[GGA-PBEsol] CrTaO4 (space group #65) (remark: doubtful: it includes the strain energy of another functional's geometry): heat of formation = -2.50 eV per atom
[rev-vdW-DF2] ordered W0.5Mo0.5SSe (space group #156): heat of formation = -0.80 eV per atom
[PBE+D3(BJ)] BiPS3, sheet (remark: doubtful: it includes the strain energy of another functional's geometry): heat of formation = -0.16 eV per atom
[SCAN] Mg2Cu3O5 (space group #119) (remark: doubtful: it includes the strain energy of another functional's geometry): heat of formation = -1.51 eV per atom
[SevenNet-l3i5 (machine-learned potential)] Nb2CoNiSi2 (space group #166): heat of formation = -0.25 eV per atom
[PBE+U] LiNiIrO4 (space group #1): heat of formation = -1.37 eV per atom
[MACE-MPA-0 (machine-learned potential)] Mn2Co3Ni3 (space group #115): heat of formation = -0.04 eV per atom
[PBE+U] RbTl2CrF6 (space group #225): heat of formation = -2.66 eV per atom
[PET-OMat-S (machine-learned potential)] ScZrMnCo (space group #99): heat of formation = -0.18 eV per atom
[GGA-PBEsol] NaInO2 (space group #166): heat of formation = -1.73 eV per atom
[MACE-MPA-0 (machine-learned potential)] YTaS4 (space group #115): heat of formation = -1.10 eV per atom
[LDA] CdSn3O4 (space group #99): heat of formation = -1.33 eV per atom
[GGA-PBE] Mg2AsBr (space group #160): heat of formation = -0.76 eV per atom
[PET-OMat-S (machine-learned potential)] MgGeN2 (space group #166): heat of formation = -0.38 eV per atom
[LDA] CdMgGa4O8 (space group F-43m) (remark: doubtful: it includes the strain energy of another functional's geometry): heat of formation = -2.12 eV per atom
[GGA-PBEsol] CrZnSSe (space group #8) (remark: not the ground state; doubtful: it includes the strain energy of another functional's geometry): heat of formation = -0.39 eV per atom